DFT results

1. baddeleyite-type HfO2, (Zr_Hf–F_O) defect complex, charge 0, spin 1/2, on the O site with 3 Hf at a mean 2.08 Å, about C1 symmetry, nucleus: Hf with 7 O at 2.03 to 2.25 Å, 3.37 Å from the atom with the most spin: HSE06 net spin on the atom (in its Voronoi cell) 0.023 electrons, net d spin on the atom (in its PAW sphere) 0.019 electrons
2. diamond-cubic Ge (Fd-3m), Au_Ge, at the measured lattice, charge 0, spin 1/2, about Cs symmetry, nucleus: Au with 4 Ge at 2.42 to 2.48 Å, part of the defect, 2.48 Å from the atom with the most spin: HSE06 (remark: sensitive to the k-mesh) net spin on the atom (in its Voronoi cell) 0.151 electrons, net s spin on the atom (in its PAW sphere) -0.002 electrons, net p spin on the atom (in its PAW sphere) 0.062 electrons, net d spin on the atom (in its PAW sphere) 0.041 electrons
3. monoclinic ZrO2 (P21/c), Mo_Zr, charge 0, spin 1, about C1 symmetry, nucleus: Zr with 7 O at 2.06 to 2.26 Å, 3.45 Å from the atom with the most spin: DD-PBE0 on HSE06 geometries net spin on the atom (in its Voronoi cell) 0.004 electrons
4. wurtzite GaN, (Zn_Ga–Mn_Ga) defect complex, charge 0, spin 3/2, about Cs symmetry, nucleus: Mn with 4 N at 1.81 to 1.94 Å, part of the defect and with the most spin: r2SCAN on HSE06 geometries net spin on the atom (in its Voronoi cell) 2.909 electrons